Computed values

r2SCAN predicts that Ba2Mg12Ge7 (space group P-3) has an elastic stiffness C15 of 3.8 GPa. r2SCAN predicts that Ru-99 Mossbauer data on Y5RuPt2 (space group Pbam) has a Ru isomer shift relative to Ru metal of 0.42 mm/s, an electric quadrupole interaction parameter eQV_zz for ruthenium of -0.89 mm/s, an electric field gradient Vzz at Ru of -11.5 ×10²¹ V/m² and a quadrupole asymmetry parameter for ruthenium of 0.12. r²SCAN+rVV10 gives C2H8NCl (space group P2_1/m) an average partial charge on carbon by Bader partitioning of 0.13 e, an average partial charge on hydrogen by Bader partitioning of 0.21 e, an average partial charge on nitrogen by Bader partitioning of -1.15 e and an average partial charge on chlorine by Bader partitioning of -0.77 e. r2SCAN gives HoHS (space group P-6m2) a mean atomic volume of 14.8 Å³/atom. r²SCAN+U predicts that Na2LiNpCl8 (space group P2/m) has an average partial charge on sodium by Bader partitioning of 0.89 e, an average partial charge on lithium by Bader partitioning of 0.92 e, an average partial charge on neptunium by Bader partitioning of 2.42 e and an average partial charge on chlorine by Bader partitioning of -0.64 e. r2SCAN gives ZnGe14Si17 (space group Pm) an electric field gradient Vzz at Zn of -5.95 ×10²¹ V/m², a quadrupole asymmetry parameter for zinc of 0.97, a Zn quadrupolar coupling constant CQ (absolute value) of 17.5 MHz and a highest pure quadrupole resonance frequency of zinc of 4.66 MHz. r2SCAN predicts that K3(S2O7)(HSO4) (space group P2_1/c) has an average partial charge on potassium by Bader partitioning of 0.91 e, an average partial charge on hydrogen by Bader partitioning of 0.68 e, an average partial charge on sulfur by Bader partitioning of 3.99 e and an average partial charge on oxygen by Bader partitioning of -1.40 e. r²SCAN+rVV10 predicts that C9H11IO3 (space group P-1) has a valence-band separation Ev1 − Ev2 of 0.08 eV.